Simulation summary

crystal & symmetry & system & theory & remark & result \\
\hline
tetragonal HfTi4NbN6 & P4/mmm & Mn_Ti defect (site 2 of 2), 1 in 16 & MS-PBEl & - & density of states within about 0.4 eV of the Fermi level 0.414 states/eV per atom; spin polarisation near the Fermi level -0.34 %; net spin moment of the cell 0.148 μB; largest spin moment on one atom 0.152 μB \\
L10 NiFe & - & Sn_Ni defect, 12.5% Sn & MS-PBEl & - & density of states within about 0.4 eV of the Fermi level 0.571 states/eV per atom; spin polarisation near the Fermi level -36.14 %; net spin moment of the cell 26.04 μB; largest spin moment on one atom 2.713 μB \\
cubic ordered Ta0.5Nb0.5W & F-43m & Zr_Nb defect, 1 in 8 & r2SCAN meta-GGA & - & density of states within about 0.4 eV of the Fermi level 0.725 states/eV per atom \\
hexagonal YRh3B2 & P6/mmm & C_B defect, 1 in 12 & DFT (PBEsol) & - & density of states within about 0.4 eV of the Fermi level 0.374 states/eV per atom \\
tetragonal GaSn2As & I-42d & - & r2SCAN meta-GGA & - & density of states within about 0.4 eV of the Fermi level 0.052 states/eV per atom; shear modulus (Hill average) 29.98 GPa; Young's modulus (Hill average) 75.16 GPa; elastic constant C11 78.09 GPa; elastic constant C12 37.89 GPa; elastic constant C13 36.54 GPa \\
Ti5B6 & Cmmm & Ta substituting for Ti (site 3 of 3), 1 in 20 & r2SCAN+SOC & doubtful: the average over energy may be far from the value at the Fermi level itself, and can even change the other way & density of states within about 0.4 eV of the Fermi level 0.405 states/eV per atom \\
monoclinic Rh18BiP11 & C2 & - & r2SCAN meta-GGA & - & density of states within about 0.4 eV of the Fermi level 0.389 states/eV per atom \\
SnSb3 & R-3m & - & r2SCAN meta-GGA & - & density of states within about 0.4 eV of the Fermi level 0.312 states/eV per atom \\
cubic quadruple perovskite Mn7CdO12 & - & neutral V_Mn defect (6-fold site), 40-atom cell & r2SCAN meta-GGA & - & density of states within about 0.4 eV of the Fermi level 0.133 states/eV per atom; spin polarisation near the Fermi level 99.99 %; net spin moment of the cell 47 μB; largest spin moment on one atom 3.442 μB \\
tetragonal CaLa2CSn & P4/mmm & - & MS-PBEl & - & density of states within about 0.4 eV of the Fermi level 0.302 states/eV per atom \\
Pd3Au3Ag3InSn5 & R3 & - & DFT (PBEsol) & - & density of states within about 0.4 eV of the Fermi level 0.295 states/eV per atom \\
hexagonal Rh3Cu & P-6m2 & - & DFT (PBEsol) & - & density of states within about 0.4 eV of the Fermi level 1.440 states/eV per atom \\
orthorhombic HfNbPt14 & Cmmm & - & vdW-DF2 & - & density of states within about 0.4 eV of the Fermi level 0.869 states/eV per atom \\
tetragonal CoNi3Al2 & P4mm & Zn_Al defect (next to 4 Co and 4 Ni), 1 in 8 & DFT (PBEsol) & - & density of states within about 0.4 eV of the Fermi level 0.984 states/eV per atom; spin polarisation near the Fermi level -30.66 %; largest spin moment on one atom 1.025 μB \\
rhombohedral Ti3Ta2Al2C3 & R3m & neutral V_C defect (site 3 of 3), 40-atom cell & r2SCAN+SOC & - & density of states within about 0.4 eV of the Fermi level 0.407 states/eV per atom \\
tetragonal CrFe2Al & P4/mmm & neutral Al_Cr defect, 32-atom cell & BEEF-vdW & - & density of states within about 0.4 eV of the Fermi level 0.975 states/eV per atom; spin polarisation near the Fermi level 36.79 %; net spin moment of the cell 5.351 μB; largest spin moment on one atom 0.823 μB \\